Simulation summary

When a neutral Y vacancy (V_Y) in Cu6O8Y (Fm-3m) (60-atom cell) is calculated with r2SCAN+D3(BJ)-ATM, the DOS within ~0.4 eV of E_F is 0.476 states/eV per atom.
When the (10-10) surface of Sr2PtIn6 (P-3m1) (17.1 Å film) is calculated with PET-OMat-S (machine-learned potential), the E_surf is 0.44 J/m2.
We ran GGA-PBEsol on the (110) surface of KBaHgSb (F-43m) (5.8 Å film) and found that its E_surf is 0.33 J/m2.
When a (010)-oriented Cu2S3Sn surface (Imm2) (22.8 Å film) is calculated with HSE06 (remark: doubtful), the EA is 4.73 eV.